DFT results

- monoclinic ordered Hf2.5Zr0.5Co (space group Cm, no. 8): OFR2 (remark: doubtful: it includes the strain energy of another functional's geometry) enthalpy of mixing ΔH_mix from the Cmcm end members Zr3Co and Hf3Co 2.539 meV/atom